Calculated properties

Crystal & Space group & Case & Method & Remark & Result \\
\hline
zinc blende ZnSe & - & initial space group R3m & hybrid DFT (HSE06) & doubtful: it includes the strain energy of another functional's geometry & total energy with respect to the NaCl-type structure -329.7 meV atom⁻¹ \\
wurtzite HgSe & - & - & OFR2 & - & total energy with respect to the NaCl-type structure -88.71 meV atom⁻¹ \\
HgO & F-43m, No. 216 & - & RPA@r2SCAN & doubtful: it includes the strain energy of another functional's geometry & total energy with respect to the NaCl-type structure 27.88 meV atom⁻¹ \\
orthorhombic GeS & - & - & r2SCAN+rVV10 & - & total energy with respect to the NaCl-type structure -99.17 meV atom⁻¹ \\
BiTe & P4/mmm, No. 123 & - & optB86b-vdW & doubtful: it includes the strain energy of another functional's geometry & total energy with respect to the NaCl-type structure 2.77 meV atom⁻¹ \\
KAt & P6$_3$/mmc, No. 194 & - & MS-B86bl & - & total energy with respect to the NaCl-type structure 25.72 meV atom⁻¹ \\
TiC & P-6m2, No. 187 & - & hybrid DFT (HSE06) & doubtful: it includes the strain energy of another functional's geometry & total energy with respect to the NaCl-type structure 776.5 meV atom⁻¹ \\
YSe & F-43m & - & SevenNet-l3i5 (machine-learned potential) & - & total energy with respect to the NaCl-type structure 503.4 meV atom⁻¹ \\
USb & Pm-3m, No. 221 & - & DFT (r2SCAN) & - & total energy with respect to the NaCl-type structure 105.8 meV atom⁻¹; Voigt-Reuss-Hill Poisson ratio ν$_{VRH}$ 0.337; polycrystalline longitudinal sound velocity 3.314 km/s; shear sound speed (polycrystalline) 1.645 km/s; Debye characteristic temperature from elastic data 184.5 K \\
SrO & P63/mmc & - & RPA@r2SCAN & - & total energy with respect to the NaCl-type structure 96.71 meV atom⁻¹ \\